{"formula": "InGa3TeSeS2", "sg": "Cm", "xc": "SCAN", "remark": "doubtful: it includes the strain energy of another functional's geometry", "E_f [eV per atom]": -0.6}
{"formula": "La2NSeF", "sg": "C2/m", "xc": "PET-MAD-S 1.6 (machine-learned potential)", "E_f [eV per atom]": -2.7}
{"formula": "Y6SnGeC2", "sg": "Fm-3m", "xc": "r²SCAN-L", "E_f [eV per atom]": -0.7}
{"formula": "Al4TeSe2S", "sg": "Pm", "xc": "MACE-MPA-0+D3(BJ) (machine-learned potential)", "E_f [eV per atom]": -0.6}
{"formula": "BeHg4S3Te2", "sg": "R3m", "xc": "HSE06 hybrid DFT", "E_f [eV per atom]": -0.3}
{"formula": "HfPtPd2", "sg": "P4/mmm", "xc": "SevenNet-0 (machine-learned potential)", "E_f [eV per atom]": -1.0}
{"formula": "BaLuIn2", "sg": "P4/mmm", "xc": "HSE06 hybrid DFT", "E_f [eV per atom]": -0.5}
{"formula": "CrFePd8Au2", "sg": "Fmmm", "xc": "r2SCAN meta-GGA", "remark": "not the ground state", "E_f [eV per atom]": -0.1}